Compound & Case & Functional & Remark & log10 of the first-order rate constant for reaction of the adsorbed species, in s⁻¹, at 400 °C \\
\hline
amorphous SiO2 with 4.1×10¹⁴ OH/cm² & reaction O-H* + WF6 → O-WF5* + HF at a full inhibitor layer of (dimethylamino)trimethylsilane (bound by SiMe3(NMe2) + H* → SiC3H9* + C2H7N; 2.8 per nm²), 1.45 nm² supercell, gas pressure 10 Pa & transition-state theory on ωB97M-V//r2SCAN+rVV10 & not checked against measurements; one patch of a glass that a learned potential made; the slab has a lower form; with estimated vibrations & -2.7 \\